DFT results

| Crystal | Space group | Case | Functional | Ionization potential [eV] |
|---|---|---|---|---|
| cadmium oxide (10-10) | P6_3/mmc | film thickness 10.0 Å | HSE06 | 5.83 |